Simulation summary

Si adatom on freestanding monolayer 1T-HfS2
functional: HSE06
remark: such sites, shapes and spins missed their lab check
height of the Si atom above the sheet's outer atomic plane (charge +1): 1.26 Å
Bader charge of the Si atom (charge +1): 1.28 e
net spin moment (charge 0): 0.0 μB
distance from the Si atom to its nearest neighbour, S (charge 0): 2.44 Å
height of the Si atom above the sheet's outer atomic plane (charge 0): 1.21 Å
Bader charge of the Si atom (charge 0): 0.78 e